First-principles data

B19′ NiTi, (001) surface, 4.6 Å thick layer; DFT-LDA; electronic DOS in a window of about ±0.2 eV centered on the Fermi energy 1.201 states/eV per atom
LaAg2Zn2 (space group I4/mmm), (100) surface, 6.4 Å film; HSE12s; electronic DOS in a window of about ±0.2 eV centered on the Fermi energy 0.614 states/eV per atom